Computed values

Formula	Space group	Theory	Maximum distance from V to its first-shell neighbors [angstrom]
ZrVW	Imma	r2SCAN	2.663